DFT results

GGA-PBEsol gives Rb₂KCrI₆ (P3̄m1, trigonal) a magnetic moment of 0.30 μB per atom.
HSE gives FePd2Cu (I4/mmm) (spins 90° spiral) a magnetic moment of 0.00 μB per atom.